First-principles data

r²SCAN+rVV10 run on amorphous 61TiO2·39ZrO2 (remark: a learned potential made the glass) finished: density = 4.58 g/cm³
r²SCAN+rVV10 run on amorphous 38.9In2O3-36.1SnO2-25SiO2 (mol%) (remark: a learned potential made the glass) finished: density = 6.01 g/cm³
r²SCAN+rVV10 run on amorphous 88.9SiO2·11.1Al2O3 (remark: a learned potential made the glass) finished: density = 2.31 g/cm³
r²SCAN+rVV10 run on amorphous 47.2Ta2O5-42.5PbO-10.2Bi2O3 (mol%) (remark: a learned potential made the glass) finished: density = 8.094 g/cm³, Young's modulus E = 64.074 GPa, mean cationic coordination number ⟨CN⟩ = 5.780, mean bond distance = 2.176 Å, formation energy per atom = -2.560 eV per atom